Calculated properties

At the r²SCAN ΔSCF level, Sc on Hf's site next to Si on Hf's site in monoclinic HfO2 in P21/c (charge -1, atom: O with 1 Si at 1.63 Å, 1 Hf at 2.04 Å and 1 Sc at 2.17 Å, 1.6 Å from the defect) (remark: such values missed their lab check) shows an oxygen 1s core-electron binding energy minus its value at the same site in the defect-free lattice of 0.62 eV, an O 1s core-level binding energy shift relative to the average over O sites in the perfect crystal of 0.37 eV, an initial-state contribution to the O 1s core-level shift relative to the same site in the perfect crystal of 0.14 eV and a core-hole screening component of the oxygen 1s XPS chemical shift vs. the same crystallographic site in the defect-free crystal of 0.48 eV.